crystal & symmetry & method & calculated energy gap [eV] \\
\hline
NiAl$_6$ & R$\bar{3}$m & MS2 & 0.00 \\